First-principles data

At the optB88-vdW level, monoclinic Cu2Sn2Te3 [P2_1/c] (remark: doubtful: the average over energy may be far from the value at the Fermi level itself, and can even change the other way) shows a D(E) averaged from about 0.4 eV below to about 0.4 eV above EF of 0.263 states/eV per atom.
According to r2SCAN, Ni9GaGe2 [P4/mmm] has a D(E) averaged from about 0.4 eV below to about 0.4 eV above EF of 0.623 states/eV per atom, a spin polarization around the Fermi energy of -32.36 % and a maximum local spin moment of 0.317 μ_B.
At the r2SCAN level, Ba5Ga6 [P-6m2] shows a D(E) averaged from about 0.4 eV below to about 0.4 eV above EF of 0.569 states/eV per atom, a shear modulus (VRH average) of 19.13 GPa, an aggregate Young's modulus Y (VRH) of 47.39 GPa, an elastic modulus C11 of 57.59 GPa, an elastic modulus C12 of 10.40 GPa and an elastic modulus C13 of 20.24 GPa.
According to HSE06, orthorhombic Ca4ZnCu5Ga2 [Amm2] has a D(E) averaged from about 0.4 eV below to about 0.4 eV above EF of 0.336 states/eV per atom.
According to HSE06, tetragonal Nb2MnAu9 [P4/mmm] has a D(E) averaged from about 0.4 eV below to about 0.4 eV above EF of 0.419 states/eV per atom, a spin polarization around the Fermi energy of -17.70 % and a maximum local spin moment of 4.662 μ_B.
According to r2SCAN, tetragonal Sc6Ru4FeCo [P4/mmm] (+3% strain applied along the [100] axis) has a D(E) averaged from about 0.4 eV below to about 0.4 eV above EF of 0.682 states/eV per atom, a spin polarization around the Fermi energy of -29.15 % and a maximum local spin moment of 2.722 μ_B.
According to WC, orthorhombic copper germanide has a D(E) averaged from about 0.4 eV below to about 0.4 eV above EF of 0.272 states/eV per atom.
According to r2SCAN, Zn2V3MnO8 [R-3m] (-0.75% biaxial strain in the (0001) plane) has a D(E) averaged from about 0.4 eV below to about 0.4 eV above EF of 0.423 states/eV per atom, a spin polarization around the Fermi energy of 99.51 % and a maximum local spin moment of 3.821 μ_B.
According to HSE06, orthorhombic Ba3MoN3 [Cmcm] has a D(E) averaged from about 0.4 eV below to about 0.4 eV above EF of 0.273 states/eV per atom.
According to TM, monoclinic Mg2Pd5Ag3Au2 [Cm] (at 7.5 gigapascals) has a D(E) averaged from about 0.4 eV below to about 0.4 eV above EF of 0.354 states/eV per atom.
According to GAM, orthorhombic TiNbCo2Cu [Ama2] has a D(E) averaged from about 0.4 eV below to about 0.4 eV above EF of 0.966 states/eV per atom.
According to HSE06, tetragonal Ta2Ir5RuGe4 [I4/mmm] (+2.4% biaxial strain in (001), no Poisson relaxation) has a D(E) averaged from about 0.4 eV below to about 0.4 eV above EF of 0.343 states/eV per atom, a strain energy of 31.02 meV per atom and an average in-plane stress (tensile positive) of 13.27 GPa.
According to TPSS, cubic WMnFeGa [F-43m] has a D(E) averaged from about 0.4 eV below to about 0.4 eV above EF of 0.302 states/eV per atom.
At the HSE06 level, triclinic Pt6Cu8SnPb [P-1] ((001)-plane biaxial strain: -1.5%) shows a D(E) averaged from about 0.4 eV below to about 0.4 eV above EF of 0.232 states/eV per atom.
At the MS-B86bl level, orthorhombic MgSc5Ni3Au3 [Imm2] shows a D(E) averaged from about 0.4 eV below to about 0.4 eV above EF of 0.610 states/eV per atom.
According to rev-vdW-DF2, trigonal HfVPb3S10 [P3m1] has a D(E) averaged from about 0.4 eV below to about 0.4 eV above EF of 0.467 states/eV per atom and a maximum local spin moment of 0.000 μ_B.
At the PBEsol level, orthorhombic tantalum digermanide [Pnma] (+0.5% strain applied along the [100] axis) shows a D(E) averaged from about 0.4 eV below to about 0.4 eV above EF of 0.464 states/eV per atom, a strain energy of 0.216 meV per atom and a σ_uniaxial (tensile > 0) of 1.047 GPa.
According to PBEsol, orthorhombic CaIrCoSi2 [F222] (ordered, space group I-4m2) has a D(E) averaged from about 0.4 eV below to about 0.4 eV above EF of 0.400 states/eV per atom.
At the PBEsol level, Nb5MoC3N3 [P3m1] shows a D(E) averaged from about 0.4 eV below to about 0.4 eV above EF of 0.400 states/eV per atom.
At the HSE06 level, Au8Zn2Tl [C2/m] shows a D(E) averaged from about 0.4 eV below to about 0.4 eV above EF of 0.229 states/eV per atom.
At the rMS-RPBEl level, trigonal In4B2P5Sb [P3m1] (remark: doubtful) shows a D(E) averaged from about 0.4 eV below to about 0.4 eV above EF of 0.141 states/eV per atom.
At the r2SCAN level, Fe7Pd9 [I4/mmm] (+1% biaxial strain in the (110) plane) (remark: not the ground state) shows a D(E) averaged from about 0.4 eV below to about 0.4 eV above EF of 0.946 states/eV per atom, a spin polarization around the Fermi energy of -17.42 %, a maximum local spin moment of 3.442 μ_B, a strain energy of 2.193 meV per atom and an average in-plane stress (tensile positive) of 2.517 GPa.
At the TM level, orthorhombic CsCrS2 [Immm] (ferromagnetic) shows a D(E) averaged from about 0.4 eV below to about 0.4 eV above EF of 0.524 states/eV per atom, a spin polarization around the Fermi energy of 73.75 % and a maximum local spin moment of 0.960 μ_B.
At the r2SCAN-L level, tetragonal Sr4In3AuN4 [I4mm] shows a D(E) averaged from about 0.4 eV below to about 0.4 eV above EF of 0.384 states/eV per atom.
According to r2SCAN+D3(BJ), rhombohedral Pt3PdSe8 [R-3m] (with the lattice vectors of Pt3PdS8) has a D(E) averaged from about 0.4 eV below to about 0.4 eV above EF of 0.254 states/eV per atom.
At the HSE06 level, orthorhombic AlGaNAs [Pmm2] (Pmm2 atomic arrangement with 44% mixed pairs) shows a D(E) averaged from about 0.4 eV below to about 0.4 eV above EF of 0.061 states/eV per atom.
According to r2SCAN, Sn5Se7 [P-3m1] has a D(E) averaged from about 0.4 eV below to about 0.4 eV above EF of 0.413 states/eV per atom.
At the N12 level, tetragonal Lu2Ni8ZnAu [P-4m2] (with the lattice vectors of Sc2Ni8ZnAu) shows a D(E) averaged from about 0.4 eV below to about 0.4 eV above EF of 0.839 states/eV per atom.
At the PBEsol level, monoclinic HfZr2VN4 [Cm] (-0.75% strain applied along the [100] axis) shows a D(E) averaged from about 0.4 eV below to about 0.4 eV above EF of 0.404 states/eV per atom, a maximum local spin moment of 0.927 μ_B, a strain energy of 0.786 meV per atom and a σ_uniaxial (tensile > 0) of -2.817 GPa.
At the PBEsol level, Co4SiGe [Pmn21] shows a D(E) averaged from about 0.4 eV below to about 0.4 eV above EF of 1.081 states/eV per atom, a spin polarization around the Fermi energy of -8.24 % and a maximum local spin moment of 0.373 μ_B.
According to PBEsol, tetragonal RuIn2 [P4/mmm] has a D(E) averaged from about 0.4 eV below to about 0.4 eV above EF of 0.482 states/eV per atom, a shear modulus (VRH average) of 61.14 GPa, an aggregate Young's modulus Y (VRH) of 156.4 GPa, a Voigt-Reuss-Hill Poisson ratio ν_VRH of 0.279, a speed of sound (longitudinal, polycrystalline) of 4.753 km s⁻¹ and a transverse elastic wave velocity in the polycrystal of 2.631 km s⁻¹.
At the r2SCAN level, orthorhombic GeBi3O7 [C222_1] (remark: doubtful: the average over energy may be far from the value at the Fermi level itself, and can even change the other way) shows a D(E) averaged from about 0.4 eV below to about 0.4 eV above EF of 0.273 states/eV per atom.